formula & symmetry & functional & volume per atom [Å³ per atom] \\
\hline
MgCu2SnSSe3 & Cm & MACE-MPA-0 (machine-learned potential) & 23.7 \\